First-principles data

When the (110) surface of ceria (CeO2) (space group Fm-3m) (ending in half a plane of CeO2 over CeO2) is calculated with r²SCAN, the surface energy is 1.10 J/m². Experiment gives CeO2 (Fm-3m) a mean surface energy of 0.86 J/m² (surface enthalpy, hydrated surface, averaged over facets, calorimetry on nanoparticles).